Computed values

Q: What does rVV10 give for C₁₀H₁₂N₂ (space group P2₁/c) (0.5 GPa)?
A: The electron band mass is 1.38 m_e.